Calculated properties

Task: estimate the RPBE//rev-vdW-DF2 result for the reaction CH2C(C)O* → CHC(C)O* + H* on Al/Ru-terminated RuAl(110) (remark: not checked against measurements).
Answer: ΔE_rxn (species adsorbed separately) 0.29 eV

Q: What does LAK on r²SCAN geometries give for a Ga atom (bonded to 4 O; to 5 O without the defect; 2.18 Å from the defect) at an O vacancy (charge +2; the missing O was bonded to 1 In, 1 Ga and 2 Zn; nearest metals Zn at 1.9 Å, Ga at 2.2 Å, In at 2.6 Å, Zn at 2.7 Å and Zn at 3.0 Å) in low-density amorphous structure of InGaZnO4 at 4.75 grams per cubic centimetre (remark: such values missed their lab check; a learned potential made the glass; includes a lasting rearrangement of the glass)?
A: The C_Q(⁷¹Ga) is 22.0 MHz.

Task: estimate the DD-PBE0 result for fluorine substituting for oxygen in amorphous gallium zinc oxide with Ga:Zn = 1:2 (at an O site originally bonded to Ga at 1.85 Å, Zn at 2.01 Å, Zn at 2.01 Å, Zn at 2.10 Å, Fermi level at the conduction band minimum, against ½F2 and ½O2) (remark: a learned potential made the glass; not checked against measurements; one site in one model; may include the glass's own relaxation).
Answer: energy of formation for charge state +1 0.45 eV and energy of formation for charge state -1 -0.57 eV

Task: estimate the HSE06 on r²SCAN geometries result for bulk GaSb (F-43m) in which Sn substitutes for 6.25% of the Ga (N_Sn = 1.1×10²¹ cm⁻³) (periodic array of neutral dopants, at the undoped r2SCAN+rVV10 lattice, no spin-orbit coupling) (remark: not checked against measurements).
Answer: ratio of doped to pristine band group velocity at the Fermi level, with supercell folding corrected for 1.02, spectral weight of the unfolded band at the Fermi surface 84 %, Sn-projected weight of the band at EF 9.8 % and pre-doping band weight on the replaced atom at EF 2.9 %

Task: estimate the PBEsol (partly with r²SCAN force constants) + T-matrix result for the Mg(Zr) defect in m-O2Zr (charge -2) (remark: not checked against measurements; the defect's scattering is probably a little low; a charged defect's resonance can depend on the cell's size; the host's anharmonic force constants fit less well than usual).
Answer: lowest phonon resonance frequency (sharp or broad resonance) in the scattering phase shifts 5.6 THz

Q: What does PW6B95-D3(BJ)//ωB97X-D3(BJ) give for the initial complex formed between TaF5 and CH3SH in the gas phase before protolytic cleavage to Ta(CH3S)F4 and HF (singlet) (remark: not checked against measurements)?
A: The enthalpy minus the summed enthalpies of the isolated reactants, all at 298 K is -77.8 kJ/mol.

Q: What does r²SCAN-D4/SMD//B3LYP-D4 give for OH⁻-induced splitting of Sn(OH)3-OSn(OH)3 (SnO2 model cluster) at its Sn–O bond under aqueous conditions (3 further explicit waters, etchant at 1 mol/L, hydrolysis) (remark: this method missed its lab check; the change with temperature is unreliable; the metal has fewer neighbors than in many solids, so may react far more easily than its film; the metal may hold too few waters; ωB97M-V's barriers on metals are below measured ones; forms with a further bridge, which can be much lower, were left out)?
A: The log10 of the pseudo-first-order Eyring rate constant per bond in s⁻¹ at 80 °C and 1 mol/L etchant is 6.0.

Task: estimate the DFT-PBEsol result for Mo diffusion along the coincidence interface of Ru(0001) with Si-terminated 3C-SiC(111) (matched at 4:3 surface cells, rotated by 30°, SiC strained by 1.4% and 1.4%) (remark: the same calculation in r2SCAN missed its lab check; an idealized interface).
Answer: Mo–V pair migration energy along [2-1-10] (Ru sites) 2.41 eV and Mo–V pair migration energy along [01-10] (Ru sites) 2.41 eV

Q: What does ωB97M-V/SMD//B3LYP-D4 with 12 explicit outer waters and a learned potential's vibrations give for the aqueous conversion of [Ba(C2H5O7P2)(H2O)6]⁻ (tricapped trigonal prismatic, singlet, ligand bound by 3 phosphoryl O, protonated at alcohol O and phosphoryl O) to [Ba(C2H5O7P2)(H2O)4]⁻ (pentagonal bipyramidal, singlet, ligand bound by 3 phosphoryl O, protonated at alcohol O and phosphoryl O) (balanced by liquid water; ligand, in any protonation state: 1-hydroxyethane-1,1-diphosphonate) (remark: not checked against measurements; unsure by about 10 kJ/mol)?
A: The ΔG°(25 °C) is 15.0 kJ/mol.

Q: What does RPBE//rev-vdW-DF2 give for MoOBr adsorbed on Si-terminated Mo3Si(110) with 17.7 × 10¹⁴ atoms/cm² of predeposited Si (1.35 nm² cell) (remark: the same calculation in rev-vdW-DF2 missed its lab check on clean surfaces; the surface itself rearranges; the search may have missed a lower arrangement of the layer)?
A: The chemisorption or physisorption energy (negative if bound) is -4.14 eV and the E_ads − E_ads(clean surface), positive if weaker is -0.17 eV.

Task: estimate the r²SCAN+rVV10//rev-vdW-DF2 result for the reaction Hf(HCl)Cp2(NH)Cl* → HfCp2(NH)Cl* + HCl* on Hf/N-terminated HfN(100) (remark: the same calculation in rev-vdW-DF2 missed its lab check; an adsorbate's ring lies on the surface, and has nearly left its metal; the barrier may be far too high, as the path may not begin at the reactant's lowest pose; a reactant or product has no intact minimum).
Answer: Ea from the adsorbed reactant 2.07 eV

Q: What does r²SCAN with half a core hole give for an O atom (neighbours In at 2.13 Å (which has 5 O), In at 2.14 Å (5 O), In at 2.25 Å (6 O), In at 2.37 Å (6 O)) in amorphous In-Zn-O with In:Zn = 5:1 (defect-free, quenched sample 1, rearranged to a lower form, 1 eV broadening, energy scale calibrated to ZnO's measured peak) (remark: not checked against measurements; a learned potential made the glass)?
A: The O K-edge XANES peak height (absolute cross section, peak 1 of 2) is 1.44 Mb and the σ_peak (O K-edge, 2nd of 2 peaks) is 0.88 Mb.